First-principles data

Calculations on monoclinic ordered Ga₀.₆Al₀.₄As (#8) with PBEsol yield a computed largest energy gap near the Fermi level of 0.979 eV and a computed ε(lowest unoccupied) − ε(highest occupied) of 0.979 eV. Measurements on Ga0.6Al0.4As (alloy, F-43m) find a band gap of 1.92 eV (film, 296 K, band-edge photoluminescence peak energy, composition by AES).
With r²SCAN+D3(BJ), we obtain for silicon at the germanium position (Si_Ge) (next to 4 Ce, 1 Ge, 2 Lu and 2 Mg) in orthorhombic MgCeLuGe₂ (#65) (25% Si) a D(E) averaged from about 0.4 eV below to about 0.4 eV above EF of 0.751 states/eV per atom, a spin polarization ratio near the Fermi energy of 57.38 %, a total spin moment per cell of 1.563 μB and a maximum local spin moment of 0.740 μB.
With r²SCAN+D3(BJ), we obtain for a neutral indium vacancy (V_In) in hexagonal InGa₂P₃ (#186) (36-atom cell, from the pure elements) (remark: doubtful: it includes the strain energy of another functional's geometry) a formation energy E_f of 4.07 eV.
With HSE06, we obtain for zinc-blende BN a computed band-gap energy of 5.80 eV. Experiment gives it a band gap of 6.4 eV (zincblende, 300 K, indirect).